Calculated properties

With B3LYP-D4/C-PCM, we obtain for the Si-O bond-breaking step in the wet etch of Si(OH)3-OTi(OH)3 (cluster model of Ti silicate) by aqueous F⁻ (3 further explicit waters, etchant at 1 mol/L, associative path) (remark: this method missed its lab check; the metal has fewer neighbors than in many solids, so may react far more easily than its film; the metal may hold too few waters; forms with a further bridge, which can be much lower, were left out) a Gibbs energy rise at 25 °C (between the two points that set ωB97M-V's barrier) of 62.4 kJ/mol.
With rev-vdW-DF2, we obtain for RuO4 on CO/Ru(0001) at a precoverage of 5.9 CO/nm² (1.02 nm² cell) (remark: this method missed its lab check on clean surfaces; a pose with a barely broken bond is lower; an adsorbed state may be short-lived; it may split as it lands) an adsorption energy (negative if bound) of -2.74 eV.
With PBE0-D3(BJ)//ωB97X-D3(BJ), we obtain for the dissociative attachment of a free electron to WOCl4 (gas phase, products WCl4⁻ and O) (remark: not checked against measurements) a thermochemical threshold energy at 0 K of 3.81 eV.
Calculations on a C atom (bonded to H, 2 C and Hf; one of 5 alike) of intact adsorbed HfCp(NMe2)3 on a-InGaZnO4 (6.9 OH/nm²) (coverage 0.86 per nm²) with r²SCAN ΔSCF on r²SCAN+rVV10 geometries (remark: not checked against measurements; one small patch, and a learned potential made the glass; the surface is metastable, as it has a lower form) yield a core-level C 1s binding-energy shift (relative to C bonded to H, 2 C and Hf in gaseous HfCp(NMe2)3) of -0.41 eV, an initial-state part of the C 1s shift (relative to C bonded to H, 2 C and Hf in gaseous HfCp(NMe2)3) of 0.54 eV and a final-state (screening) part of the C 1s shift (relative to C bonded to H, 2 C and Hf in gaseous HfCp(NMe2)3) of -0.95 eV.